{"formula": "aqueous [In(CN)(H2O)5]²⁺", "case": "octahedral, singlet, ligand bound by 1 C; ligand, in any protonation state: cyanide", "xc": "B3LYP-D4/C-PCM with no outer waters", "In–ligand bond length (C donor) [angstrom]": 2.176, "distance from In to the nearest coordinated water oxygen [angstrom]": 2.229, "longest In–OH2 bond length [angstrom]": 2.239}